DFT results

We ran B2GP-PLYP-D3(BJ)//ωB97X-D3(BJ) on the Cl-loss channel forming AlFCl⁻ in DEA to gaseous AlFCl2 (remark: not checked against measurements) and found that its 0 K thermochemical threshold energy is 2.81 eV.
When dissociative electron ionisation of an isolated SeF4 molecule into SeF3⁺, atomic fluorine and 2 outgoing electrons is calculated with ωB97M-V//ωB97X-D3(BJ) (remark: not checked against measurements), the 0 K thermochemical threshold energy is 12.63 eV.
When the ionizing collision of an electron with a free InH2 molecule producing InH + H⁺ + 2e is calculated with CCSD(T)//ωB97X-D3(BJ) (remark: not checked against measurements), the 0 K thermochemical threshold energy is 14.96 eV.
When dissociative electron ionisation of an isolated SnH2Cl2 molecule into SnHCl2⁺, atomic hydrogen and 2 outgoing electrons is calculated with ωB97M-V//ωB97X-D3(BJ) (remark: not checked against measurements), the 0 K thermochemical threshold energy is 11.25 eV.
We ran ωB97M-V//ωB97X-D3(BJ) on the ionizing collision of an electron with a free PdOF molecule producing PdF + O⁺ + 2e (remark: not checked against measurements) and found that its 0 K thermochemical threshold energy is 16.30 eV.
When the gas-phase ion-pair dissociation e⁻ + RuBr2(CO)3 → RuBr(CO)3⁺ + Br⁻ + e⁻ is calculated with ωB97M-V//ωB97X-D3(BJ) (remark: not checked against measurements), the 0 K thermochemical threshold energy is 7.11 eV.
We ran r2SCAN-D4//ωB97X-D3(BJ) on the gas-phase dissociative ionization e⁻ + 1,2,4,5-C6H2F4 → C6HF4⁺ (SMILES Fc1[c]c(F)c(F)cc1F) + H + 2 e⁻ (parent molecule: 1,2,4,5-tetrafluorobenzene) (remark: a ground state's spin is unsure) and found that its 0 K thermochemical threshold energy is 13.93 eV.
When electron attachment to an isolated SnF(OH) molecule with dissociation into neutral SnF and the OH⁻ anion is calculated with ωB97M-V//ωB97X-D3(BJ) (remark: not checked against measurements), the 0 K thermochemical threshold energy is 2.40 eV.
We ran PBE0-D3(BJ)//ωB97X-D3(BJ) on the gas-phase ion-pair formation e⁻ + HfMeF2 → HfMeF⁺ + F⁻ + e⁻ (remark: not checked against measurements) and found that its 0 K thermochemical threshold energy is 10.38 eV.
We ran B2GP-PLYP-D3(BJ)//ωB97X-D3(BJ) on the gas-phase ion-pair process e⁻ + ZrCl2(NH2) → ZrCl2⁺ + NH2⁻ + e⁻ (remark: not checked against measurements) and found that its 0 K thermochemical threshold energy is 11.15 eV.
We ran PBE0-D3(BJ)//ωB97X-D3(BJ) on the gas-phase ion-pair formation e⁻ + IrO2Cl2 → IrO2Cl⁺ + Cl⁻ + e⁻ (remark: not checked against measurements) and found that its 0 K thermochemical threshold energy is 8.32 eV.
We ran CCSD(T)//ωB97X-D3(BJ) on the gas-phase dissociative electron attachment e⁻ + Si2H5(NiPr2) → SiH3SiH2NCH(CH3)2⁻ + iPr (parent molecule: (diisopropylamino)disilane) (remark: not checked against measurements) and found that its 0 K thermochemical threshold energy is 1.36 eV.
When the gas-phase dissociative electron attachment e⁻ + GeMe3(SMe) → GeMe3⁻ + SMe is calculated with r2SCAN-D4//ωB97X-D3(BJ) (remark: not checked against measurements), the 0 K thermochemical threshold energy is 2.11 eV.
We ran CCSD(T)//ωB97X-D3(BJ) on the gas-phase dissociative ionization e⁻ + InF2Br → InF2 + Br⁺ + 2 e⁻ (remark: not checked against measurements) and found that its 0 K thermochemical threshold energy is 14.82 eV.
When the gas-phase dissociative electron attachment e⁻ + SnCl4(NHMe2) → SnCl3(NHMe2)⁻ + Cl is calculated with ωB97M-V//ωB97X-D3(BJ) (remark: not checked against measurements), the 0 K thermochemical threshold energy is -0.01 eV.
When the gas-phase ion-pair formation e⁻ + AlMe2(acac) → AlMe(acac)⁺ + CH3⁻ + e⁻ (acac: acetylacetonato) is calculated with r2SCAN-D4//ωB97X-D3(BJ) (remark: not checked against measurements), the 0 K thermochemical threshold energy is 8.61 eV.